First-principles data

Task: estimate the DFT-r2SCAN result for hexagonal YCuZn (P-62m).
Answer: first-neighbor distance r(Cu–Zn) 2.56 Å and first-neighbor distance r(Y–Cu) 2.88 Å

Task: estimate the DFT-r2SCAN result for orthorhombic La<sub>2</sub>Mg<sub>4</sub>RhCu (Amm2).
Answer: first-neighbor distance r(La–Rh) 2.64 Å, first-neighbor distance r(Mg–Cu) 2.77 Å, first-neighbor distance r(Mg–Rh) 2.77 Å and first-neighbor distance r(La–Cu) 2.93 Å

Q: What does DFT-r2SCAN give for tetragonal Ca<sub>2</sub>TiPt<sub>7</sub>P<sub>3</sub> (I-4m2)?
A: The first-neighbor distance r(Pt–P) is 2.29 Å, the d<sub>NN</sub>(Pt–Pt) is 2.77 Å, the first-neighbor distance r(Ti–Pt) is 2.77 Å and the first-neighbor distance r(Ca–P) is 3.02 Å.

Q: What does DFT-r2SCAN give for Ca3PtSn3 (C2/m)?
A: The first-neighbor distance r(Pt–Sn) is 2.68 Å, the d<sub>NN</sub>(Sn–Sn) is 2.90 Å, the first-neighbor distance r(Ca–Pt) is 3.19 Å and the first-neighbor distance r(Ca–Sn) is 3.19 Å.

Task: estimate the DFT-r2SCAN result for tetragonal Dy<sub>2</sub>Pd<sub>2</sub>Pb (P4/mbm).
Answer: d<sub>NN</sub>(Pd–Pd) 2.77 Å, first-neighbor distance r(Dy–Pd) 2.88 Å and first-neighbor distance r(Pd–Pb) 3.09 Å

Task: estimate the r²SCAN+U result for orthorhombic Ni<sub>2</sub>Te<sub>3</sub>O<sub>7</sub>(SeO<sub>3</sub>) (Pnma).
Answer: first-neighbor distance r(Se–O) 1.72 Å, first-neighbor distance r(Te–O) 1.88 Å and first-neighbor distance r(Ni–O) 2.02 Å

Q: What does r²SCAN+rVV10 give for tetragonal La<sub>4</sub>ThP<sub>5</sub> (I4/m)?
A: The first-neighbor distance r(Th–P) is 2.93 Å and the first-neighbor distance r(La–P) is 3.00 Å.

Task: estimate the DFT-r2SCAN result for cubic Cs<sub>2</sub>KAuF<sub>6</sub> (Fm-3m).
Answer: first-neighbor distance r(Au–F) 2.12 Å, first-neighbor distance r(K–F) 2.52 Å and first-neighbor distance r(Cs–F) 3.29 Å

Task: estimate the DFT-r2SCAN result for tetragonal Cs<sub>2</sub>TlCa<sub>2</sub>F<sub>7</sub> (I4/mmm).
Answer: first-neighbor distance r(Ca–F) 2.22 Å, first-neighbor distance r(Cs–F) 2.97 Å and first-neighbor distance r(Tl–F) 3.13 Å

Q: What does r²SCAN+rVV10 give for monoclinic BiAsSe (C2/m)?
A: The d<sub>NN</sub>(As–As) is 2.45 Å and the first-neighbor distance r(Bi–Se) is 2.79 Å.

Q: What does DFT-r2SCAN give for orthorhombic BaRu<sub>2</sub>Si<sub>2</sub> (Fddd)?
A: The first-neighbor distance r(Ru–Si) is 2.34 Å and the first-neighbor distance r(Ba–Si) is 3.39 Å.

Task: estimate the DFT-r2SCAN result for SrRh6Sn3As (P-6m2).
Answer: first-neighbor distance r(Rh–As) 2.48 Å, first-neighbor distance r(Rh–Sn) 2.64 Å and first-neighbor distance r(Sr–Sn) 3.24 Å

Task: estimate the DFT-r2SCAN result for monoclinic Mg<sub>8</sub>NiGa<sub>2</sub> (C2/m).
Answer: first-neighbor distance r(Mg–Ni) 2.59 Å and first-neighbor distance r(Mg–Ga) 2.80 Å

Q: What does r²SCAN+rVV10 give for tetragonal Ba<sub>2</sub>SrTe<sub>2</sub> (P4/mbm)?
A: The first-neighbor distance r(Sr–Te) is 3.44 Å and the first-neighbor distance r(Ba–Te) is 3.46 Å.

Q: What does DFT-r2SCAN give for triclinic Na<sub>2</sub>CuSi<sub>4</sub>O<sub>10</sub> (P-1)?
A: The first-neighbor distance r(Si–O) is 1.58 Å, the first-neighbor distance r(Cu–O) is 1.93 Å and the first-neighbor distance r(Na–O) is 2.33 Å.

Task: estimate the DFT-r2SCAN result for monoclinic La<sub>5</sub>Ru (C2/m).
Answer: first-neighbor distance r(La–Ru) 2.74 Å and d<sub>NN</sub>(La–La) 3.54 Å

Q: What does DFT-r2SCAN give for trigonal BaPtTaO<sub>6</sub> (P312)?
A: The first-neighbor distance r(Pt–O) is 1.99 Å, the first-neighbor distance r(Ta–O) is 1.99 Å and the first-neighbor distance r(Ba–O) is 2.70 Å.

Q: What does DFT-r2SCAN give for orthorhombic Y<sub>2</sub>Ni<sub>3</sub>Cu<sub>4</sub> (Fmmm)?
A: The d<sub>NN</sub>(Ni–Ni) is 2.42 Å, the d<sub>NN</sub>(Cu–Cu) is 2.47 Å and the first-neighbor distance r(Y–Cu) is 2.87 Å.

Task: estimate the r²SCAN+U+rVV10 result for monoclinic MnFeBr<sub>6</sub> (C2/c).
Answer: first-neighbor distance r(Fe–Br) 2.46 Å and first-neighbor distance r(Mn–Br) 2.49 Å

Q: What does DFT-r2SCAN give for orthorhombic Sr<sub>3</sub>Pt<sub>2</sub>Ga<sub>9</sub> (Immm)?
A: The first-neighbor distance r(Pt–Ga) is 2.54 Å, the d<sub>NN</sub>(Ga–Ga) is 2.71 Å and the first-neighbor distance r(Sr–Ga) is 3.17 Å.

Task: estimate the DFT-r2SCAN result for cubic Rh<sub>2</sub>Ge (Fm-3m).
Answer: first-neighbor distance r(Rh–Ge) 2.47 Å

Task: estimate the DFT-r2SCAN result for orthorhombic La<sub>2</sub>Ru (Pnma).
Answer: first-neighbor distance r(La–Ru) 2.45 Å

Task: estimate the DFT-r2SCAN result for hexagonal LuPdIn (P-62m).
Answer: first-neighbor distance r(Pd–In) 2.74 Å and first-neighbor distance r(Lu–Pd) 2.96 Å

Task: estimate the DFT-r2SCAN result for cubic Fe<sub>7</sub>Co (Im-3m).
Answer: first-neighbor distance r(Fe–Co) 2.47 Å and d<sub>NN</sub>(Fe–Fe) 2.47 Å

Q: What does r²SCAN+rVV10 give for rhombohedral SrMo<sub>6</sub>Te<sub>8</sub> (R-3)?
A: The d<sub>NN</sub>(Mo–Mo) is 2.69 Å, the first-neighbor distance r(Mo–Te) is 2.69 Å and the first-neighbor distance r(Sr–Te) is 3.14 Å.

Q: What does DFT-r2SCAN give for tetragonal RhPaTiO<sub>6</sub> (P4<sub>2</sub>nm)?
A: The first-neighbor distance r(Ti–O) is 1.94 Å, the first-neighbor distance r(Rh–O) is 2.04 Å and the first-neighbor distance r(Pa–O) is 2.15 Å.

Q: What does DFT-r2SCAN give for hexagonal LiTmSn (P6<sub>3</sub>mc)?
A: The first-neighbor distance r(Li–Sn) is 2.68 Å and the first-neighbor distance r(Li–Tm) is 3.07 Å.

Task: estimate the DFT-r2SCAN result for orthorhombic Ba<sub>3</sub>Pt<sub>4</sub>Sn<sub>4</sub> (Immm).
Answer: first-neighbor distance r(Pt–Sn) 2.68 Å and first-neighbor distance r(Ba–Pt) 3.47 Å

Q: What does DFT-r2SCAN give for hexagonal Ti<sub>4</sub>SnC<sub>2</sub>As (P-6m2)?
A: The first-neighbor distance r(Ti–C) is 2.14 Å, the first-neighbor distance r(Ti–As) is 2.60 Å and the first-neighbor distance r(Ti–Sn) is 2.96 Å.

Q: What does DFT-r2SCAN give for Nd2Co3Al9 (Cmcm)?
A: The first-neighbor distance r(Co–Al) is 2.51 Å and the first-neighbor distance r(Nd–Al) is 3.00 Å.

Q: What does r²SCAN+rVV10 give for trigonal Cs<sub>2</sub>GdTbTe<sub>4</sub> (P-3m1)?
A: The first-neighbor distance r(Tb–Te) is 3.11 Å, the first-neighbor distance r(Gd–Te) is 3.12 Å and the first-neighbor distance r(Cs–Te) is 3.77 Å.

Task: estimate the DFT-r2SCAN result for K2Hg3IrO6 (C2/m).
Answer: first-neighbor distance r(Ir–O) 1.93 Å, first-neighbor distance r(Hg–O) 2.22 Å and first-neighbor distance r(K–O) 2.62 Å